Calculations on BeAl2C2 (I-42d) (carriers: electrons) with a model fitted to full electron-phonon transport (PBEsol, on bands fitted to HSE06's) yield a maximum power factor S²σ with electrons as carriers of 34 μW/(cm K²).
Calculations on Th3P4-type Hf3N4 (carriers: electrons) with a model fitted to full electron-phonon transport (PBEsol, on bands fitted to HSE06's, with spin-orbit coupling) yield a maximum power factor S²σ with electrons as carriers of 21 μW/(cm K²).
With a model fitted to full electron-phonon transport (PBEsol, on bands fitted to HSE06's, with spin-orbit coupling), we obtain for chalcopyrite ZnSiSb2 (carriers: electrons) (remark: not converged) a maximum power factor S²σ with electrons as carriers of 41 μW/(cm K²).
With a model fitted to full electron-phonon transport (PBEsol, on bands fitted to HSE06's), we obtain for FeOCl-type TiNBr (carriers: electrons) a maximum power factor S²σ with electrons as carriers of 8 μW/(cm K²).